First-principles data

(111) surface of germanium with every outermost atom terminated by a single hydrogen atom, etch step (*Ge)SiH2Cl + HCl(g) → *GeH + SiH2Cl2(g) (HCl breaking the last Si-Ge back bond), cell area 1.25 nm²; r2SCAN+rVV10; Si-Cl distance at the transition state (a bond that the reaction forms): 2.72 Å; Ge-H distance at the transition state (a bond that the reaction forms): 1.81 Å; Cl-H distance at the transition state (a bond that the reaction breaks): 1.84 Å; Si-Ge distance at the transition state (a bond that the reaction breaks): 2.70 Å; lower bound on the transition state's imaginary frequency: 527 cm-1
α-cristobalite SiO2 cut along the (101) plane and hydroxylated to 4.9 Q³ Si–OH groups per nm², etch step (*CH2)SiF(CH3)2 + HCl(g) → *CH3 + SiClF(CH3)2(g) (HCl breaking the last Si-C back bond), cell area 1.63 nm²; r2SCAN+rVV10; Si-Cl distance at the transition state (a bond that the reaction forms): 2.50 Å; C-H distance at the transition state (a bond that the reaction forms): 1.26 Å; Cl-H distance at the transition state (a bond that the reaction breaks): 1.74 Å; Si-C distance at the transition state (a bond that the reaction breaks): 2.13 Å; lower bound on the transition state's imaginary frequency: 389 cm-1